DFT results

* NiSi in No. 59, Zn_Ni, 1 in 16: GGA-PBE N(E) within ~0.4 eV of EF 0.330 states/eV per atom
* SnPtSe4 in No. 164, Cl_Se (next to 3 Sn), 1 in 16: LDA N(E) within ~0.4 eV of EF 0.276 states/eV per atom
* Ti2InN in No. 194: r²SCAN N(E) within ~0.4 eV of EF 0.501 states/eV per atom
* hexagonal Ti5Si3: optB88-vdW N(E) within ~0.4 eV of EF 0.713 states/eV per atom
* Ti3Mo2WSe12 in No. 189: PBE+D3(BJ) (remark: doubtful: the average over energy may be far from the value at the Fermi level itself, and can even change the other way) N(E) within ~0.4 eV of EF 0.306 states/eV per atom
* LiPd7 in Fm-3m, Mg substituting for Li, 1 in 4: GGA-PBEsol (remark: doubtful) N(E) within ~0.4 eV of EF 1.117 states/eV per atom
* TiMoS4 in No. 187, neutral S_Ti, 24-atom cell: rev-vdW-DF2 N(E) within ~0.4 eV of EF 0.096 states/eV per atom
* TiSi in No. 65: GGA-PBEsol N(E) within ~0.4 eV of EF 0.603 states/eV per atom
* Sc6CdIn in No. 187, W_Sc (site 2 of 2), 1 in 18: GGA-PBEsol (remark: doubtful: the average over energy may be far from the value at the Fermi level itself, and can even change the other way) N(E) within ~0.4 eV of EF 1.226 states/eV per atom
* WTaTe4 in No. 187, Sc_W, 25% Sc: LAK N(E) within ~0.4 eV of EF 0.556 states/eV per atom
* Nb4C3Si in P63/mmc, Hf substituting for Nb (3-fold site), 4.17% Hf: r²SCAN N(E) within ~0.4 eV of EF 0.388 states/eV per atom
* HfC in No. 194, Al_Hf, 1 in 16: GGA-PBE N(E) within ~0.4 eV of EF 0.130 states/eV per atom